Within rev-vdW-DF2//r2SCAN+rVV10, the reaction [C4H9S]* + GaCl3 → Cl* + [C4H9S]GaCl2* at a full inhibitor layer of butanethiol (bound by BuSH → C4H9S* + ½ H2; 5.9 per nm²) on clean Mo(110) (lateral cell area: 1.54 nm²) (remark: not checked against measurements) is found to have a reaction energy (from the separated reactants to the adsorbed products) of -0.84 eV and a reaction energy (from the separated reactants to the separated products) of 0.98 eV. Within r2SCAN+rVV10//rev-vdW-DF2, *CH2N → *CH2 + *N over Ru(0001) (remark: not checked against measurements) is found to have a reaction energy (each species adsorbed separately) of -0.51 eV. Within r2SCAN on r2SCAN+rVV10 geometries, the reaction Al-O + H2O → Al-OH + H-O of one molecule with one Al-O bond in amorphous phase of HfAl2O5 (at one 1.73 Å bond selected for low transition-state and product energies, attacked Al coordinated by 4 O, leaving O by 3 Al, Al–O–Al angles of 116° and 125° to the breaking bond) (remark: the same calculation in r2SCAN+rVV10 missed its lab check on reaction energies; a learned potential made the glass; other bonds change too; the search is unsure in glasses with a metal; the molecule falls apart with next to no barrier; the attacked bond doesn't fully break) is found to have a reaction energy (from the free gas and the empty glass, negative if favourable) of -0.65 eV. Within r2SCAN+rVV10//rev-vdW-DF2, the elementary step HCN* → CN* + H* at the Al/Rh-terminated (110) surface of RhAl (remark: not checked against measurements) is found to have a reaction energy (each species adsorbed separately) of -0.21 eV. Within r2SCAN+rVV10//rev-vdW-DF2, *CH2CCHCH → *CH2CCHC + *H over Rh(111) (remark: not checked against measurements; the slab's lower magnetic state isn't used) is found to have a reaction energy (each species adsorbed separately) of -0.08 eV. The reaction O-H* + SiMe3Cl → O-SiMe2Cl* + CH4 (first ligand exchange) on α-cristobalite SiO2(101) with 4.9 single silanols per nm² (1.63 nm² cell) was studied in ωB97M-V//r2SCAN+rVV10 with a CCSD(T) cluster correction (remark: not checked against measurements; other bonds change too), where its reaction energy (from the separated reactants to the separated products) equals -1.56 eV, its reaction energy (from the separated reactants to the adsorbed products, before desorption) equals -1.68 eV and its desorption energy of the gaseous product equals 0.11 eV. The reaction Mo(NMe2)4 → Mo(NMe2)3* + NMe2* (Mo(NMe2)4 = tetrakis(dimethylamido)molybdenum) at a full inhibitor layer of aniline (bound by aniline → C6H6N* + ½ H2; 2.0 per nm²) on clean W(110) (lateral cell area: 1.48 nm²) was studied in rev-vdW-DF2//r2SCAN+rVV10 (remark: not checked against measurements; a product has no bond to the surface, and might desorb), where its reaction energy (from the separated reactants to the adsorbed products) equals 0.22 eV. Within rev-vdW-DF2, SiClOH* dissociation to SiOH* + Cl* over the hexagonal MoSi2(10-11) surface with Si termination (remark: not checked against measurements) is found to have a reaction energy (each species adsorbed separately) of -0.27 eV. the reaction Ir(hfac)* → Ir* + hfac* on Ir(111) (hfac: hexafluoroacetylacetonate) was studied in r2SCAN+rVV10//rev-vdW-DF2 (remark: this method puts whole depositions too far uphill), where its reaction energy (each species adsorbed separately) equals 0.17 eV. The reaction PH2(tBu) → PH2* + tBu* (opening one of the surface's Si-Si bonds; PH2(tBu) = (tert-butyl)phosphine) on Si(100)-(2×1), with one H on each dimer atom (1.18 nm² cell) was studied in rev-vdW-DF2//r2SCAN+rVV10 (remark: not checked against measurements), where its reaction energy (from the separated reactants to the adsorbed products, with the surface annealed) equals -0.18 eV. the reaction Ti(CH3)(Cp)* → Ti(CH3)* + (Cp)* on N/Ti-terminated TiN(100) was studied in optB88-vdW//rev-vdW-DF2 (remark: this method puts whole depositions too far uphill), where its reaction energy (each species adsorbed separately) equals 1.88 eV. Within optB88-vdW//rev-vdW-DF2, the reaction TiCpCl* → TiCl* + (Cp)* on Si-terminated C54-TiSi2(111) precovered with 8.8 Si per nm² (1.36 nm² cell) (remark: this method puts whole depositions too far uphill) is found to have a reaction energy (each species adsorbed separately) of 0.92 eV.